Simulation summary

* Ta3GaN6 (P1): DFT-r2SCAN formation energy per atom -1.00 eV atom⁻¹
* V3BO (Cmcm): DFT-r2SCAN formation energy per atom -1.20 eV atom⁻¹
* Mn3CoIr4 (P63/mmc): DFT-r2SCAN formation energy per atom -0.26 eV atom⁻¹
* Zn2Y2Se5 (Cm): r2SCAN+rVV10 formation energy per atom -1.56 eV atom⁻¹